Calculated properties

crystal & system & functional & remark & mean Born effective charge of P along a [e] & mean Born effective charge of P along b [e] & mean Born effective charge of P along c [e] & mean Born effective charge of Ti along a [e] & mean Born effective charge of Ti along b [e] & mean Born effective charge of Ti along c [e] \\
\hline
rutile TiO2 with 4 P for Ti and 1 Ti vacancy in 12 formula units & lowest arrangement found, stress-free, space group C2, the ideal rutile cell's axes a ≤ b & PBEsol on r2SCAN+rVV10 geometries & not checked against measurements; the rutile cell is partly reconstructed & 4.74 & 4.88 & 4.66 & 5.60 & 5.96 & 5.57 \\